Computed values

[DFT-HSE06] diamond-cubic Ge [Fd-3m], bismuth-vacancy complex, at the measured lattice, charge 0, spin 1/2, about Cs symmetry, nucleus: Ge with 4 Ge at 2.44 to 2.46 Å, 4.18 Å from the atom with the most spin, mean of 2 alike (remark: probably depends on the cell's size; sensitive to the k-mesh; rough, as it's sensitive to the k-mesh; the isotropic part lacks core polarization): ⁷³Ge A-tensor principal component with the smallest absolute value = -2.89 MHz, germanium-73 hyperfine tensor eigenvalue with the middle absolute value = -2.95 MHz, ⁷³Ge principal hyperfine coupling constant (largest in magnitude) = -6.70 MHz
[DFT-HSE06] alpha-quartz GeO2 [P3121], yttrium substituting for germanium, charge +2, spin 3/2, about C1 symmetry, nucleus: Ge with 4 O at 1.74 to 1.79 Å, 1.79 Å from the atom with the most spin (remark: a lower, rearranged state exists; a state with opposed spins is lower; the ground state is unsure; the isotropic part lacks core polarization): ⁷³Ge A-tensor principal component with the smallest absolute value = 8.33 MHz, germanium-73 hyperfine tensor eigenvalue with the middle absolute value = 8.48 MHz, ⁷³Ge principal hyperfine coupling constant (largest in magnitude) = 8.86 MHz